bare Mo(110) surface, surface Mo atom (bonded to 10 Mo, and to Hf of the adsorbate; level with the adsorbate-free surface's top heavy atom; one of 2 alike) beside intact adsorbed HfCp(NMe2)3, adsorbed at a surface density of 0.89 × 10¹⁴ per cm²; r²SCAN ΔSCF on r²SCAN+rVV10 geometries (remark: its lab check passed, but had no case like this; partly dissociated, with a bond stretched by over 18%); EB(Mo 3d5/2) (EF = 0, calibrated to one experimental line): 227.48 eV; Mo 3d5/2 chemical shift referenced to the substrate's own Mo 3d5/2 line: -0.42 eV; Mo 3d5/2 CLS in the initial-state approximation, relative to the substrate peak: -0.35 eV; Mo 3d5/2 core-level shift from the substrate line (final-state part only): -0.07 eV
a-SiO2 functionalized with OH at 4.1 groups/nm², Mo atom (bonded to 5 Cl, and to O of the surface) of intact adsorbed MoCl5, adsorbed at a surface density of 0.69 × 10¹⁴ per cm²; HSE06 ΔSCF on r²SCAN+rVV10 geometries (remark: its lab check passed, but had no case like this; one small patch, and a learned potential made the glass; the surface is metastable, as it has a lower form; its calibration, in a metal, may not carry over; about the mean of a spin-split line; less sure for a transition metal in a compound); Mo 3d5/2 binding energy (referenced to the vacuum level of the adsorbate-free surface, calibrated to one measured line): 239.26 eV